Task: estimate the DFT (PBEsol) result for tetragonal SrTaIr2Al (space group No. 119) (at the lattice parameters of SrHfIr2Al).
Answer: computed band-gap energy 0.0 eV

Task: estimate the HSE06 hybrid DFT result for trigonal NiPtAs2 (space group No. 164).
Answer: computed band-gap energy 0.0 eV

Task: estimate the r2SCAN meta-GGA result for triclinic GaSc3AlN5 (space group No. 1).
Answer: computed band-gap energy 3.2 eV

Task: estimate the r2SCAN meta-GGA result for Ga5Al3Sb7As (space group Pm).
Answer: computed band-gap energy 0.7 eV

Q: What does HSE12s give for tetragonal Ti3Au (space group No. 123) (+1% equibiaxial strain in (001))?
A: The computed band-gap energy is 0.0 eV.
In experiments on unstrained Ti3Au (A15, Pm-3n), the band gap is 0 eV (a metal, no gap).

Q: What does DFT (PBEsol) give for triclinic BaAg2SiS3Se (space group No. 1)?
A: The computed band-gap energy is 0.7 eV.

Task: estimate the HSE06 hybrid DFT result for MoO2F2 (space group Pmc21).
Answer: computed band-gap energy 4.0 eV

Q: What does DFT-LDA give for trigonal TaPt2SSe5 (space group No. 156)?
A: The computed band-gap energy is 0.0 eV.

Q: What does HSE06 hybrid DFT give for trigonal MgCdZn4O6 (space group No. 156)?
A: The computed band-gap energy is 1.8 eV.

Q: What does HSE06 hybrid DFT give for tetragonal Ga2PBi (space group No. 122)?
A: The computed band-gap energy is 0.4 eV.

Task: estimate the DFT-LDA result for orthorhombic ordered SnCl1.5Br0.5 (space group No. 63).
Answer: computed band-gap energy 2.6 eV

Q: What does r2SCAN meta-GGA give for GeSe2 (space group P63mc) (-3% biaxial strain in the (0001) plane)?
A: The computed band-gap energy is 0.0 eV.
In experiments on unstrained GeSe2 (amorphous), the optical gap is 2.2 eV (optical absorption).

Q: What does DFT-LDA give for tetragonal TiAg (space group No. 123)?
A: The computed band-gap energy is 0.0 eV.

Q: What does HSE06 hybrid DFT give for rocksaline MgMoN2?
A: The computed band-gap energy is 1.2 eV.

Q: What does r2SCAN meta-GGA give for LaNaOSe (space group P4/nmm) (on the lattice of LaAgOSe)?
A: The computed band-gap energy is 3.4 eV.

Q: What does DSH give for monoclinic Ga3AlP2As2 (space group No. 8)?
A: The computed band-gap energy is 2.1 eV.